[HISS] interstitially incorporated O2 molecule in amorphous indium-gallium oxide (In:Ga molar ratio of 2:1), site: beside a void, form at q = 0: triplet O2, metal bonds: none on either O, EC − EF = 0 eV, reference: O2(g) (remark: a learned potential made the glass; not checked against measurements, and a related check on crystals missed; without dispersion; one site in one model): E_f (q = 0) = 0.82 eV, E_f (q = -1) = -0.05 eV, E_f (q = -2) = -0.04 eV
[rev-vdW-DF2] Zn(Me-amd) adsorbed on Cu(111), Me-amd: N,N'-dimethylacetamidinate (remark: this method missed its lab check): formation energy ΔEf with respect to solid zinc and gaseous CH4, NH3 and H2 = 3.79 eV
[DD-PBE0] oxygen interstitial defect in a-In-Zn-O, In/Zn = 1/2, at a site where it rests at charge 0 as a peroxide ion, with O bonded to In at 2.23 Å, In at 2.32 Å, and O bonded to In at 2.19 Å, In at 2.29 Å, In at 2.41 Å, Fermi level at the conduction band minimum, against ½O2 (remark: a learned potential made the glass; not checked against measurements, and a related check on crystals missed; a single hole may be bound too weakly; one site in one model): E_f (q = -1) = 0.17 eV
[r2SCAN+rVV10//rev-vdW-DF2] MoF2 adsorbed on Mo/N-terminated β-Mo2N(001) (remark: the same calculation in rev-vdW-DF2 missed its lab check): ΔEf (vs. Mo(s), HF(g), H2(g)) = -2.09 eV
[optB88-vdW//rev-vdW-DF2] acac adsorbed on Al/Sc-terminated Al3Sc(111), acac: acetylacetonate (remark: the same calculation in rev-vdW-DF2 missed its lab check): formation energy taking CH4(g), H2O(g) and H2(g) as reference states = 2.64 eV
[rev-vdW-DF2] BHCl/Rh(111) adsorption system (remark: this method missed its lab check): formation energy taking BH3(g), HCl(g) and H2(g) as reference states = -2.46 eV
[HSE06] oxygen interstitial defect in a-In-Zn-O, In/Zn = 2/1, at a site where it rests at charge 0 as a peroxide ion, with O bonded to In at 2.07 Å, In at 2.37 Å, and O bonded to Zn at 2.02 Å, In at 2.26 Å, In at 2.28 Å, Fermi level at the conduction band minimum, against ½O2 (remark: a learned potential made the glass; not checked against measurements, and a related check on crystals missed; one site in one model): E_f (q = 0) = 1.04 eV
[optB88-vdW//rev-vdW-DF2] CH2C(C)CHC adsorbed on Ru(0001) precovered with 9.8 O per nm², 1.02 nm² cell (remark: the same calculation in rev-vdW-DF2 missed its lab check on clean surfaces; the layer rearranges into a higher form than its reference, and a lower one may exist): E_form using CH4 gas and H2 gas as references = 6.47 eV, weakening of adsorption relative to the clean surface (positive if weaker) = 1.98 eV
[rev-vdW-DF2] Cp adsorbed on Ir(111) precovered with 5.8 O per nm², A = 1.03 nm² (remark: this method missed its lab check on clean surfaces): E_form using CH4 gas and H2 gas as references = 3.96 eV, weakening of adsorption relative to the clean surface (positive if weaker) = 0.29 eV
[optB88-vdW//rev-vdW-DF2] CHCCHCHC adsorbate on a Mo/Si-terminated (110) slab of tetragonal MoSi2 (remark: the same calculation in rev-vdW-DF2 missed its lab check): E_form using CH4 gas and H2 gas as references = 5.09 eV
[HSE06] oxygen interstitial defect in a-Ga-Zn-O, Ga/Zn = 1/2, at a site where it rests at charge 0 as a peroxide ion, with O bonded to Zn at 1.97 Å, Zn at 2.04 Å, Zn at 2.20 Å, and O bonded to Zn at 2.01 Å, Ga at 2.20 Å, Zn at 2.50 Å, Fermi level at the conduction band minimum, against ½O2 (remark: a learned potential made the glass; not checked against measurements, and a related check on crystals missed; one site in one model; includes a lasting rearrangement of the glass): E_f (q = -2) = -1.42 eV
[optB88-vdW//rev-vdW-DF2] CH3CNHCH2 adsorbed on NiSi(111) exposing both Ni and Si atoms (remark: the same calculation in rev-vdW-DF2 missed its lab check): formation energy taking CH4(g), NH3(g) and H2(g) as reference states = 2.26 eV
[DD-PBE0] N-doped amorphous In-Ga-O (one N_O, In:Ga = 1:2), parent site O, CN = 3: Ga 1.78 Å, In 2.05 Å, In 2.12 Å, Fermi level: CBM, references: ½N2, ½O2 (remark: a learned potential made the glass; not checked against measurements, and a related check on crystals missed; one site in one model; includes a lasting rearrangement of the glass): E_f (q = +1) = 7.28 eV
[optB88-vdW//rev-vdW-DF2] NH adsorbed on HfN(100) exposing both Hf and N atoms (remark: the same calculation in rev-vdW-DF2 missed its lab check; the program warned about an electronic state): E_form using NH3 gas and H2 gas as references = -0.34 eV
[optB88-vdW//rev-vdW-DF2] CCC/Mo(321) adsorption system (remark: the same calculation in rev-vdW-DF2 missed its lab check): E_form using CH4 gas and H2 gas as references = 3.28 eV
[RPBE//rev-vdW-DF2] C2H5 on the Si-terminated (10-12) surface of TaSi2 (remark: the same calculation in rev-vdW-DF2 missed its lab check): E_form using CH4 gas and H2 gas as references = 1.35 eV
[DD-PBE0] F-doped amorphous Ga-Zn-O (one F_O, Ga:Zn = 1:5), parent site O, CN = 3: Ga 1.80 Å, Zn 1.89 Å, Zn 1.98 Å, Fermi level: CBM, references: ½F2, ½O2 (remark: a learned potential made the glass; not checked against measurements; one site in one model; the ion has left its site, so it's more like an interstitial near a neutral vacancy): E_f (q = -1) = 0.59 eV
[r2SCAN] the Al vacancy on fcc Al(311), ideal cut (remark: not checked against measurements): formation energy relative to the bulk = 0.19 eV
[r2SCAN+rVV10//rev-vdW-DF2] Al(CH3CH(CH2)CH3)3Cl adsorbed on Al/Rh-terminated RhAl(110) (remark: the same calculation in rev-vdW-DF2 missed its lab check): formation energy ΔEf with respect to solid aluminum and gaseous CH4, HCl and H2 = 5.75 eV
[rev-vdW-DF2] CH2C on the Si-terminated (111) surface of NiSi2 (remark: this method missed its lab check): E_form using CH4 gas and H2 gas as references = 2.79 eV
[optB88-vdW//rev-vdW-DF2] Ni(CO)3 adsorbate on Ni-terminated δ-Ni2Si(100) (lattice axes b < a < c) (remark: the same calculation in rev-vdW-DF2 missed its lab check): formation energy ΔEf with respect to solid nickel and gaseous CH4, H2O and H2 = 3.12 eV
[r2SCAN] hydrogen interstitial defect in a-In-Zn-O, In/Zn = 1/3, site mean, EF set to the CBM, μ = ½E(H2) (remark: a learned potential made the glass; not checked against measurements): E_f (q = +1) = -1.02 eV
[optB88-vdW//rev-vdW-DF2] SiI on Si-terminated C54-TiSi2(111) (remark: the same calculation in rev-vdW-DF2 missed its lab check): formation energy taking SiH4(g), HI(g) and H2(g) as reference states = -0.99 eV
[r2SCAN+rVV10//rev-vdW-DF2] CH2N adsorbed on W(110) (remark: the same calculation in rev-vdW-DF2 missed its lab check): formation energy taking CH4(g), NH3(g) and H2(g) as reference states = -0.25 eV